{"compound": "a CuInP2S6-type monolayer of CuInP2Se6", "system": "at +4% biaxial strain, uniform polarization reversal at fixed lattice, at the transition state", "method": "r²SCAN+rVV10", "remark": "not checked against measurements", "min. In-Se bond length (In CN 6) [angstrom]": 2.72, "max d(In-Se) for CN(In) = 6 [angstrom]": 2.90, "min. Cu-Se bond length (Cu CN 6) [angstrom]": 2.39, "max d(Cu-Se) for CN(Cu) = 6 [angstrom]": 3.58}